Calculated properties

ordered Cs0.5Li0.5CuBr2 (I222), -0.5% [100] uniaxial strain by MACE-MPA-0+D3(BJ) (machine-learned potential) => strain energy 0.039 meV atom⁻¹, stress along the uniaxial loading direction (positive for tension) -0.082 GPa
wurtzite indium monophosphide (P63mc), -2.4% [11-20] uniaxial strain by Vashishta (force field) => strain energy 3.799 meV atom⁻¹, stress along the uniaxial loading direction (positive for tension) -1.937 GPa
ordered In0.25Ga0.75P0.5Sb0.5 (Pm), uniaxial strain ∥ [100]: -4.5%, transverse dimensions constant by SevenNet-l3i5 (machine-learned potential) => strain energy 16.56 meV atom⁻¹, stress along the uniaxial loading direction (positive for tension) -4.645 GPa
half-Heusler TaFeSb (F-43m), +2.4% biaxial strain in the (111) plane, other dimensions held by PET-OMat-S (machine-learned potential) => strain energy 23.08 meV atom⁻¹, avg. in-plane stress (+ = tension) 8.285 GPa
Cu2S2SiTe2Zn (C2), biaxially strained by +1.5% in the (001) plane, cell otherwise fixed by r2SCAN => strain energy 4.726 meV atom⁻¹, avg. in-plane stress (+ = tension) 2.228 GPa
At2CsFr (P4/mmm), -1.6% (001) biaxial strain by PET-MAD-S 1.6 (machine-learned potential) => strain energy 1.591 meV atom⁻¹, avg. in-plane stress (+ = tension) -0.275 GPa
Cu2O2Sr (I41/amd), +1% [001] uniaxial strain by PBEsol => strain energy 0.621 meV atom⁻¹, stress along the uniaxial loading direction (positive for tension) 1.382 GPa
cooperite (platinous sulfide), -1% [100] uniaxial strain by PET-OMat-S (machine-learned potential) => strain energy 0.733 meV atom⁻¹, stress along the uniaxial loading direction (positive for tension) -1.240 GPa
Pb3SnO6 (R-3), -1% uniaxial strain along [11-20] by r²SCAN+rVV10 => strain energy 0.471 meV atom⁻¹, stress along the uniaxial loading direction (positive for tension) -0.905 GPa
Al3AsNP (Imm2), biaxially strained by -3% in the (001) plane, cell otherwise fixed by revTPSS => strain energy 25.75 meV atom⁻¹, avg. in-plane stress (+ = tension) -8.481 GPa
cubic titanium trialuminide, uniaxial strain ∥ [110]: +1%, transverse dimensions constant by PET-OMAD-S (machine-learned potential) => strain energy 0.908 meV atom⁻¹, stress along the uniaxial loading direction (positive for tension) 1.822 GPa
In3Ga3Sb2P4 (Cm), +0.8% biaxial strain in the (001) plane by CHGNet 0.3.0+D3(BJ) (machine-learned potential) => strain energy 0.327 meV atom⁻¹, avg. in-plane stress (+ = tension) 0.259 GPa
silicon(IV) oxide (C2), -1.6% (010) biaxial strain by non-SCC DFTB (tight binding) => strain energy 2.166 meV atom⁻¹, avg. in-plane stress (+ = tension) -1.508 GPa
scandium oxysulphide (P-3m1), +1.5% (0001) biaxial strain by r2SCAN => strain energy 4.774 meV atom⁻¹, avg. in-plane stress (+ = tension) 3.857 GPa
ordered Hg0.5Zn0.5S0.5Se0.5 (P3m1), biaxially strained by +3% in the (0001) plane, cell otherwise fixed by AM05 => strain energy 14.72 meV atom⁻¹, avg. in-plane stress (+ = tension) 3.135 GPa
ordered AlP0.5As0.25Sb0.25 (Amm2), -1.5% (001) biaxial strain by LDA => strain energy 3.695 meV atom⁻¹, avg. in-plane stress (+ = tension) -1.767 GPa
AgAsLi2S4 (I-42m), +1.5% (100) biaxial strain by r2SCAN => strain energy 1.186 meV atom⁻¹, avg. in-plane stress (+ = tension) 0.615 GPa
cubic trilithium antimonide, strained +1.2% in shear between [110] and [001] by SevenNet-0 (machine-learned potential) => strain energy 0.225 meV atom⁻¹, shear stress 0.344 GPa
Cs2NaRhF6 (Fm-3m), +1.5% biaxial strain in the (001) plane by PBEsol => strain energy 1.479 meV atom⁻¹, avg. in-plane stress (+ = tension) 0.920 GPa
Ta2Co (I4/mcm), -1% biaxial strain in the (001) plane by EAM (force field) => strain energy 2.376 meV atom⁻¹, avg. in-plane stress (+ = tension) -2.433 GPa
BiCdPSi (I212121), +1.2% [010] uniaxial strain by PBEsol => strain energy 0.560 meV atom⁻¹, stress along the uniaxial loading direction (positive for tension) 0.577 GPa
InSbS3 (Cmc21), +2.4% uniaxial strain along [010] by PET-OMat-S+D3(BJ) (machine-learned potential) => strain energy 1.452 meV atom⁻¹, stress along the uniaxial loading direction (positive for tension) 0.773 GPa
rutile SnO2 (P42/mnm), +3.6% uniaxial strain along [001] by mBEEF => strain energy 15.55 meV atom⁻¹, stress along the uniaxial loading direction (positive for tension) 11.92 GPa
LaPtSn (P-6m2), -3.6% (11-20) biaxial strain by r²SCAN+rVV10 (remark: doubtful) => strain energy 22.79 meV atom⁻¹
Al3BN4 (P-43m), +0.5% biaxial strain in the (110) plane by PET-OMat-S (machine-learned potential) => strain energy 0.820 meV atom⁻¹, avg. in-plane stress (+ = tension) 2.680 GPa
WC-type ruthenium monoboride, biaxially strained by +2% in the (10-10) plane, cell otherwise fixed by PET-OMAD-S (machine-learned potential) => strain energy 17.36 meV atom⁻¹, avg. in-plane stress (+ = tension) 13.60 GPa
AlCaGaS2Se2 (P21), biaxially strained by +1.6% in the (010) plane, cell otherwise fixed by SevenNet-0 (machine-learned potential) => strain energy 4.267 meV atom⁻¹, avg. in-plane stress (+ = tension) 1.619 GPa
ordered Ba0.25Ca0.75Ge2 (R32), uniaxial strain ∥ [0001]: -4.5%, transverse dimensions constant by PET-MAD-S 1.6 (machine-learned potential) => strain energy 13.73 meV atom⁻¹, stress along the uniaxial loading direction (positive for tension) -4.188 GPa
wurtzite ZnO (P63mc), +1.2% biaxial strain in the (10-10) plane by PBEsol => strain energy 1.963 meV atom⁻¹, avg. in-plane stress (+ = tension) 2.240 GPa
AlBNP (Pmm2), -3% biaxial strain in the (010) plane by r2SCAN (remark: doubtful) => strain energy 14.62 meV atom⁻¹
zinc metagermanate ilmenite, +3% (11-20) biaxial strain by PET-OMat-S (machine-learned potential) => strain energy 7.138 meV atom⁻¹, avg. in-plane stress (+ = tension) 1.947 GPa
ordered In0.5Ga0.5Sb (P-4m2), strained +5.4% in shear between [110] and [001] by r²SCAN+D3(BJ)+SOC => strain energy 9.451 meV atom⁻¹, shear stress 1.813 GPa